{"formula": "BaCrO4(100) slab", "sg": "Pnma, orthorhombic", "case": "4.5 Å slab", "xc": "r2SCAN", "calculated band gap [eV]": 3.27, "lab value": "bulk BaCrO4 (Pnma): band gap 2.63 eV"}
{"formula": "Ti5P3", "sg": "P63/mcm", "case": "neutral Ti vacancy (8-fold site), 32-atom cell, P-rich", "xc": "PET-OMAD-S (machine-learned potential)", "formation energy [eV]": -0.24}
{"formula": "Na2LiCoH6", "sg": "P-3m1", "xc": "HISS", "calculated smallest direct gap [eV]": 5.028}
{"formula": "AgAlTe2", "sg": "I-42d", "case": "Mo substituting for Ag, 1 in 8", "xc": "HSE06", "remark": "doubtful: it includes the strain energy of another functional's geometry", "substitution energy [eV]": 2.67}
{"formula": "Cs4RhO4", "sg": "I4/m", "xc": "PBEsol", "remark": "not the ground state", "formation energy [eV per atom]": -1.16}
{"formula": "HfRuGa5", "sg": "P4/mmm", "case": "neutral C interstitial, 28-atom cell", "xc": "r2SCAN", "largest shift of a host atom [Å]": 0.110}
{"formula": "Hf2Zr3N4(10-11) slab", "sg": "P-3m1, trigonal", "case": "5.4 Å slab", "xc": "LDA", "density of states within about 0.2 eV of the Fermi level [states/eV per atom]": 0.604}
{"formula": "TaPtS2Se2", "sg": "P3m1, trigonal", "case": "point defect Fe_Ta, substituted fraction x = 1/4", "xc": "r2SCAN+rVV10", "density of states within about 0.4 eV of the Fermi level [states/eV per atom]": 0.183}
{"formula": "tetragonal PbTiO3", "sg": "P4mm", "case": "Ce substituting for Ti, 1 in 8", "xc": "PBEsol", "lattice constant a [Å]": 3.893, "lattice constant c [Å]": 4.392, "mean distance from the doped site to its 5 nearest neighbours [Å]": 2.169, "change in volume per atom [%]": 4.794}
{"formula": "BaCa2Sn(001) slab", "sg": "Cmcm, orthorhombic", "case": "9.0 Å slab", "xc": "r2SCAN+SOC", "remark": "doubtful: it includes the strain energy of another functional's geometry", "surface energy [J/m²]": 0.62}
{"formula": "Cs2AgCuO4(010) slab", "sg": "Amm2, orthorhombic", "case": "13.0 Å slab", "xc": "PBEsol", "surface energy [J/m²]": 0.18}
{"formula": "NdB3O6", "sg": "C2/c", "xc": "BEEF-vdW", "largest spin moment on one atom [μB]": 2.839}